Simulation summary

Compound & Symmetry & System & Method & Remark & Result \\
\hline
2H-ZnSe & - & neutral antisite zinc on the selenium sublattice, supercell size: 36 atoms, chemical potential limit: Se-rich & PBE & doubtful & defect formation energy 5.55 eV \\
HfSSe & P3m1, No. 156 & freestanding sheet, N = 4 layers & HSE06@PBE & - & ionization potential 6.12 eV \\